Computed values

an isolated pair of neutral Be and Ar atoms, lowest electronic state found, relative to the separate atoms by scalar-relativistic Hartree-Fock (remark: not checked against measurements) -> interaction energy (1.3 Å apart) 9.348 eV, interaction energy (1.4 Å apart) 6.590 eV, interaction energy (1.5 Å apart) 4.819 eV, interaction energy (1.6 Å apart) 3.668 eV, interaction energy (1.8 Å apart) 2.369 eV, interaction energy (2 Å apart) 1.668 eV
5-layer stack of WS2 in AbA CaC AbA BcB CbC stacking, sites lettered from the bottom, anions in capitals by optB86b-vdW (remark: not checked against measurements) -> valence band maximum relative to the vacuum above -5.374 eV, conduction band minimum relative to the vacuum above -4.277 eV
isolated Ca atom on substrate-free 1H-MoS2 single layer with two side-by-side through-thickness S divacancies by r²SCAN+rVV10 (remark: not checked against measurements; assumes that the spin changes freely) -> barrier to pass through the sheet from where it lands 3.87 eV
gas-phase reaction NbCl4(NEt2) → NbCl4 + NEt2 by PBE0-D3(BJ) (remark: not checked against measurements) -> bond dissociation enthalpy at 298 K 236.9 kJ/mol, reaction entropy at 298 K and 1 bar 200 J/(mol K)
partially Cl-substituted Si(111):H (one H per top Si atom, 7.8 H nm⁻² exchanged for Cl), reaction H(surface) + 1/2 Cl2(g) → Cl(surface) + 1/2 H2(g), 1.15 nm² cell by HSE06//r²SCAN+rVV10 (remark: r2SCAN+rVV10 missed its lab check on metals) -> mean reaction energy (from zero up to this coverage) -1.55 eV
the gas-phase ion-pair formation e⁻ + FeI(CO) → Fe(CO)⁺ + I⁻ + e⁻ by B2GP-PLYP-D3(BJ)//ωB97X-D3(BJ) (remark: not checked against measurements) -> thermochemical threshold energy at 0 K 7.46 eV
substrate-free HfO2 film 8 cation layers thick, cut parallel to the (101) plane of the monoclinic P21/c crystal, bare by r²SCAN+rVV10 (remark: not checked against measurements) -> surface stress along the cell's 5.18 Å edge (positive if tensile) 1.57 N/m, surface stress perpendicular to the cell's 5.18 Å edge (positive if tensile) -0.34 N/m, magnitude of the shear surface stress along the cell's 5.18 Å edge 0.02 N/m
(0001) face of beta-Si3N4 carrying 6.0 NH2 sites and 6.0 NH sites per nm², band of the Si-N stretch of NH2 bonded to Si (mixed with the motion of the slab's own bonds; one mode per cell) at the reacting site before the step N-H* + Si(nPr)Cl3 → N-Si(nPr)Cl2* + HCl, 1.5 nm² cell by DFT (PBEsol) (remark: not checked against measurements; rough, from few k-points) -> infrared intensity (per cell, summed over both in-plane directions) 170 km/mol
amorphous Ga-Zn-O with Ga:Zn = 5:1, Ga atom (neighbours O at 1.87, 1.88, 1.89 and 1.89 Å; nearest metal Ga at 2.92 Å; 1.98 Å from the defect) at an O vacancy (charge +1; the missing O was bonded to 2 Ga and 1 Zn; nearest metals Ga at 1.9 Å, Ga at 2.0 Å, Zn at 2.5 Å, Ga at 3.0 Å and Ga at 3.2 Å) by r2SCAN meta-GGA (remark: a learned potential made the glass; this form is never the stable one in HSE06) -> net s spin on the atom (in its PAW sphere) 0.021 electrons, net p spin on the atom (in its PAW sphere) 0.025 electrons, net d spin on the atom (in its PAW sphere) 0.010 electrons
cubic Y2O3 (Ia-3), N on O's site next to interstitial H, in its lowest form at each charge by r2SCAN meta-GGA (remark: the pair may not be bound; the supercell may bias an open shell's anisotropy; not checked against measurements) -> slope of the formation energy with tensile biaxial strain in the (001) plane (charge +3, Fermi level at the valence band top, minimum over orientations) -177 meV/%, slope of the formation energy with tensile biaxial strain in the (001) plane (charge +3, Fermi level at the valence band top, maximum over orientations) -1 meV/%, slope of the formation energy with tensile strain under uniaxial stress along [110] (charge +3, Fermi level at the valence band top, minimum over orientations) -83 meV/%, slope of the formation energy with tensile strain under uniaxial stress along [110] (charge +3, Fermi level at the valence band top, maximum over orientations) 23 meV/%
a single Ru adatom on two layers of pseudomorphic Cu on Ir(111) by transition-state theory on PBEsol with r²SCAN+rVV10's prefactor (remark: not checked against measurements; the adatom is metastable, as it's lower once it enters or rearranges the surface; it's partly embedded in the top layer; the added element's arrangement is assumed; the prefactor is assumed, and may be tenfold off) -> rate per path of exchange with a surface atom (25 °C) 9.4e+10 s⁻¹, rate per path of exchange with a surface atom (100 °C) 2.1e+11 s⁻¹
dissociation of gaseous GeI into Ge and I atoms by r²SCAN-D4//ωB97X-D3(BJ) (remark: not checked against measurements; an atom's spin-orbit lowering may be too small) -> bond dissociation energy at 0 K 3.02 eV
amorphous SiO2 with a surface OH density of 4.1 nm⁻², reaction O-H* + SiMe3(NHSiMe3) → O-SiMe2(NHSiMe3)* + CH4 (first ligand exchange), 1.45 nm² cell by HSE06-D3(BJ)//r²SCAN+rVV10 with a ωB97M-V cluster correction (remark: r2SCAN+rVV10 missed its lab check on barriers; one patch of a glass that a learned potential made) -> activation barrier (from the adsorbed state) 1.67 eV, transition-state energy (relative to the separated reactants) 0.42 eV, reverse barrier (from the adsorbed products) 2.65 eV, overall barrier (largest rise from any state to a later one, desorption included) 1.67 eV
the reaction SiH(CH3)2* → SiHCH3* + CH3* on Mo(110) by r²SCAN+rVV10//rev-vdW-DF2 (remark: the same calculation in rev-vdW-DF2 missed its lab check) -> activation barrier from the adsorbed reactant 0.45 eV
a-Ga2O3, O atom (bonded to 4 Ga; to 3 Ga without the defect; 3.32 Å from the defect) at an O vacancy (charge +2; the missing O was bonded to 3 Ga; nearest metals Ga at 2.2 Å, Ga at 2.3 Å, Ga at 2.7 Å, Ga at 3.3 Å and Ga at 3.8 Å) by r2SCAN meta-GGA (remark: not checked against measurements; a learned potential made the glass; without the cell's charged background, about 0.2 eV higher per unit of positive charge; with the core hole its sign may differ) -> initial-state O 1s binding-energy shift (relative to its element's mean in the defect-free film) 0.57 eV, initial-state O 1s binding-energy shift (relative to the same atom without the defect) 0.98 eV
the gas-phase dissociative ionization e⁻ + InHF2 → InHF⁺ + F + 2 e⁻ by ωB97M-V//ωB97X-D3(BJ) (remark: not checked against measurements) -> thermochemical threshold energy at 0 K 12.44 eV
a free-standing (110) film of 18 cation layers cut from anatase (I41/amd) TiO2, bare by r²SCAN+rVV10 (remark: not checked against measurements) -> mean cation Bader charge in cation layer 1 (counted from the surface, mean of both faces) 2.21 e, mean cation Bader charge in cation layer 2 (counted from the surface, mean of both faces) 2.28 e, mean cation Bader charge in cation layer 3 (counted from the surface, mean of both faces) 2.35 e, mean cation Bader charge in cation layer 4 (counted from the surface, mean of both faces) 2.35 e, mean cation Bader charge in cation layer 5 (counted from the surface, mean of both faces) 2.36 e, mean cation Bader charge in cation layer 6 (counted from the surface, mean of both faces) 2.35 e
gas-phase dissociation Cu(OH)(Me-amd)⁺ → Cu(OH) + Me-amd⁺ (rearranged), Me-amd: N,N'-dimethylacetamidinato by ωB97M-V//ωB97X-D3(BJ) (remark: not checked against measurements; a ground state's spin is unsure) -> dissociation energy at 0 K 3.34 eV
gas-phase reaction Ni(CH2CHCH2)2 + HCl → Ni(CH2CHCH2)Cl + CH3CHCH2 by r²SCAN-D4//ωB97X-D3(BJ) (remark: the same calculation in ωB97M-V missed its lab check on activation energies) -> activation enthalpy at 298 K (from separated reactants, singlet path) 9.9 kJ/mol
adlayer of Cp on Si-terminated ZrSi2(021) (axes c < a < b), 0.92 nm² cell by r²SCAN+rVV10//rev-vdW-DF2 (remark: not checked against measurements) -> mean formation energy per adsorbate (1.1 per nm², against CH4(g) and H2(g)) 5.70 eV, mean formation energy per adsorbate (2.2 per nm², against CH4(g) and H2(g)) 5.87 eV, mean formation energy per adsorbate (3.3 per nm², against CH4(g) and H2(g)) 6.19 eV, mean formation energy per adsorbate (4.4 per nm², against CH4(g) and H2(g)) 6.36 eV
YNiSi3 (Cmmm), r2SCAN structure, axes a < c < b by r2SCAN meta-GGA -> product ρλ of resistivity and mean free path (constant mean free path, along a) 14.9 ×10⁻¹⁶ Ω m², product ρλ of resistivity and mean free path (constant mean free path, along b) 49.3 ×10⁻¹⁶ Ω m², product ρλ of resistivity and mean free path (constant mean free path, along c) 16.2 ×10⁻¹⁶ Ω m², product ρλ of resistivity and mean free path (constant mean free path, from the conductivity's mean over directions) 20.1 ×10⁻¹⁶ Ω m²
amorphous In-Ga-Zn oxide (In:Ga:Zn = 4:2:3), O atom (bonded to 1 In and 3 Zn; 3.72 Å from the defect) at interstitial H (charge +1; as a hydroxyl; nearest metals Zn at 2.3 Å, Zn at 2.4 Å, Zn at 2.4 Å, In at 2.5 Å and Ga at 3.0 Å) by LAK on r²SCAN geometries (remark: such values missed their lab check; a learned potential made the glass) -> quadrupole coupling C_Q of ¹⁷O -3.18 MHz
reaction TiOF2(g) → TiOF(g) + F(g) by PBE0-D3(BJ)//ωB97X-D3(BJ) (remark: not checked against measurements) -> bond dissociation energy at 0 K 6.19 eV
amorphous In-Ga-Zn oxide (In:Ga:Zn = 2:1:1), In atom (neighbours O at 2.06, 2.09, 2.11 and 2.32 Å; nearest metal Ga at 3.13 Å; 1.92 Å from the defect) with the most spin in its sphere at an O vacancy (charge +1; the missing O was bonded to 4 In; nearest metals In at 1.9 Å, In at 2.3 Å, In at 2.5 Å, In at 2.7 Å and In at 3.6 Å) by r2SCAN meta-GGA (remark: a learned potential made the glass; this form is never the stable one in HSE06) -> net s spin on the atom (in its PAW sphere) 0.077 electrons, net p spin on the atom (in its PAW sphere) 0.074 electrons, net d spin on the atom (in its PAW sphere) 0.006 electrons